Calculated properties

Cl₄Cs₂O₂U (C2/m) (+2.25% biaxial strain parallel to (001)) was studied in DFT (r2SCAN) (remark: doubtful), where its reciprocal of the direction-averaged inverse hole effective mass equals 5.730 mₑ. Within DFT-PBEsol, InMg₂O₆V (R3) is found to have a reciprocal of the direction-averaged inverse hole effective mass of 1.201 mₑ, a polycrystalline shear modulus in the Voigt-Reuss-Hill approximation of 67.44 GPa, an E_Hill of 174.4 GPa, a C11 of 268.0 GPa and a C12 of 120.8 GPa. Ba₂O₄Si (P2₁/m) (-2.4% biaxial strain parallel to (100)) was studied in DFT (r2SCAN) (remark: doubtful: two programs disagree under PBEsol), where its reciprocal of the direction-averaged inverse hole effective mass equals 6.274 mₑ. Within SCAN, KMnCl3 (Pm-3m) (at 1 GPa) is found to have a reciprocal of the direction-averaged inverse hole effective mass of 1.275 mₑ and a maximum spin magnetic moment on a single atom of 4.354 μ_B. Measurements on KMnCl3 (β, Pnma) at ambient pressure find an ordered moment of 3.78 μB (for Mn, spiral magnetic structure). Within SG4, MgPb4SSe4 (I4/m) (+1% biaxial strain in the (001) plane, other dimensions held) is found to have a reciprocal of the direction-averaged inverse hole effective mass of 0.186 mₑ, an elastic strain energy of 2.340 meV per atom and an average in-plane stress (σ_xx + σ_yy)/2 (tensile > 0) of 1.430 GPa. Within DFT-PBEsol, tetragonal S₂Si (at p = 6 GPa) (remark: doubtful) is found to have a reciprocal of the direction-averaged inverse hole effective mass of 0.506 mₑ. Within DFT-PBEsol, Be₃CdHg₃S₇ (R3m) (remark: doubtful: the gap is so narrow that the bands may be inverted) is found to have a reciprocal of the direction-averaged inverse hole effective mass of 0.218 mₑ. Within DFT (r2SCAN), Ba₆MoO₁₂W (R3̄) (-2% biaxial strain parallel to (101̄0)) (remark: doubtful) is found to have a reciprocal of the direction-averaged inverse hole effective mass of 3.845 mₑ. β-cristobalite O₂Si (I4̄2d) (+6.75% [100]/[001] shear strain) was studied in SG4, where its reciprocal of the direction-averaged inverse hole effective mass equals 1.965 mₑ, its elastic strain energy equals 6.110 meV per atom and its τ equals 2.216 GPa. Within r²SCAN+D3(BJ), S₄SnTe (P1̄) (-0.5% biaxial strain parallel to (100)) is found to have a reciprocal of the direction-averaged inverse hole effective mass of 0.956 mₑ, an elastic strain energy of 0.312 meV per atom and an average in-plane stress (σ_xx + σ_yy)/2 (tensile > 0) of -0.352 GPa. montroydite (HgO) (Pnma) was studied in r²SCAN+D4 (remark: doubtful), where its reciprocal of the direction-averaged inverse hole effective mass equals 1.251 mₑ. NbO₁₀Ta₃ (Cm) (at p = 8 GPa) was studied in TM (remark: doubtful), where its reciprocal of the direction-averaged inverse hole effective mass equals 2.671 mₑ. Within SCAN+rVV10, MgCd4S3Se2 (R3m) is found to have a reciprocal of the direction-averaged inverse hole effective mass of 0.377 mₑ. NiNa2Mn2O6 (R3) was studied in DFT (r2SCAN) (remark: doubtful), where its reciprocal of the direction-averaged inverse hole effective mass equals 6.044 mₑ. Within DFT (r2SCAN), Al4CO4 (Cmc21) (+6.75% shear strain between [010] and [100]) (remark: doubtful) is found to have a reciprocal of the direction-averaged inverse hole effective mass of 4.852 mₑ. Within DFT (r2SCAN), H₆Mg₂Ru (Fm3̄m) (uniaxial strain ε = +2% along [111]) (remark: doubtful: two programs disagree under PBEsol) is found to have a reciprocal of the direction-averaged inverse hole effective mass of 7.183 mₑ.